Crystal, System, Theory, Remark, Adsorption energy of the unreacted molecule (negative = exothermic) [eV]
"a-SiO2, surface OH number density = 4.1 per nm²", "etch step (*O)Si(OH)3 + H2O(g) → *OH + Si(OH)4(g) (H2O breaking the last Si-O back bond, with a neighbouring group of the surface as the proton's relay; once the site has reacted with 1 H2O), four-coordinate silicon site, initial bond distances to oxygen 1.61, 1.62, 1.63 and 1.64 Å, 1.45 nm² cell", RPBE//r²SCAN+rVV10, "not checked against measurements; one patch of a glass that a learned potential made; one site of one small amorphous model; the surface is metastable, as it has a lower form", -0.36